Simulation summary

Formula	Symmetry	Case	Method	Distance between the Zr-N neighbours that the load stretches most (at 12.5% tensile strain) [Å]	Distance between the Zr-N neighbours that the load stretches most (at 15% tensile strain) [Å]	Distance between the Zr-N neighbours that the load stretches most (at 17.5% tensile strain) [Å]
zirconium nitride	#225	[111] tensile deformation with full transverse and shear relaxation	DFT (r2SCAN)	2.351	2.367	2.385